DFT results

| crystal | symmetry | theory | remark | energy of formation [eV per atom] | experiment |
|---|---|---|---|---|---|
| Sc2TaPt3 | Immm, orthorhombic | HSE | - | -1.15 | - |
| Sc2S3 | C2/m, monoclinic | r2SCAN+D3(BJ) | - | -2.25 | Sc2S3 (Fddd): formation enthalpy -1171.5 kJ/mol (298 K) |
| Na2Li3InO4 | C2, monoclinic | r²SCAN | - | -1.68 | - |
| BaSnTe2 | R-3m, rhombohedral | PET-MAD-S 1.6 (machine-learned potential) | - | -1.15 | - |
| RaAu2Cl6 | Immm, orthorhombic | SCAN+rVV10 | - | -1.22 | - |
| Lu4Se5S | P-1, triclinic | PET-MAD-S 1.6 (machine-learned potential) | - | -2.11 | - |
| CsRbZn2Bi2 | P-3m1, trigonal | HSE | doubtful: it includes the strain energy of another functional's geometry | -0.35 | - |
| Y3RuAu2 | P4/mmm, tetragonal | GGA-PBEsol | - | -0.69 | - |
| Ca2AlC4 | I4/mmm, tetragonal | RPA@r2SCAN | - | 1.24 | - |
| Ru2N | P63/mmc, hexagonal | HSE | - | 0.48 | - |
| Nb2Pt | P4/nmm, tetragonal | MS-PBEl | - | -0.42 | - |
| CsLi2As | R-3m | r²SCAN | - | -0.73 | - |
| Ta2NbN3 | P63/mmc | LDA | - | -1.40 | - |
| La4RuAu | Cmmm | vdW-DF | - | -0.35 | - |
| TiOsTl2 | F-43m, cubic | vdW-DF-C09 | doubtful: it includes the strain energy of another functional's geometry | 0.65 | - |
| Co7Cu | Fm-3m, cubic | MACE-MPA-0 (machine-learned potential) | - | 0.07 | - |
| Zr3PtS3Se5 | P3m1, trigonal | r²SCAN | doubtful: it includes the strain energy of another functional's geometry | -1.35 | - |
| HfZrSnSe5Te | Cm | r2SCAN+D3(BJ) | - | -1.09 | - |
| Hf2Si3C5 | I-4m2, tetragonal | BEEF-vdW | - | -0.14 | - |
| Ca2SiGeO6 | Pmc21, orthorhombic | r²SCAN | - | -2.81 | - |
| RuIrNi2Al4 | Pmm2 | MACE-MPA-0 (machine-learned potential) | - | -0.75 | - |
| Zn3CdO8 | R-3, rhombohedral | MACE-MPA-0 (machine-learned potential) | - | -0.83 | - |
| Sn5Ge3Si2 | R3m, rhombohedral | AM05 | doubtful: it includes the strain energy of another functional's geometry | 0.14 | - |
| SnPb3Se2Te2 | R3m, rhombohedral | HSE | doubtful: it includes the strain energy of another functional's geometry | -0.48 | - |
| L21 Zr2TiAl | - | PET-OMat-S (machine-learned potential) | - | -0.15 | - |
| Ni5Au | P4/mmm, tetragonal | GGA-PBEsol | - | 0.09 | - |
| VMo2P3 | R32, rhombohedral | LDA | - | -0.84 | - |
| Mg5CdTeS2Se3 | Pmm2, orthorhombic | GGA-PBEsol | - | -1.09 | - |
| BaBiAsO6 | P312, trigonal | HSE | doubtful: it includes the strain energy of another functional's geometry | -1.54 | - |
| Au3As | Pm-3m, cubic | HSE | - | 0.29 | - |
| GeSi2 | P3m1 | LDA | - | 0.01 | - |
| Sc4InAl | P-6m2, hexagonal | WC | doubtful: it includes the strain energy of another functional's geometry | -0.38 | - |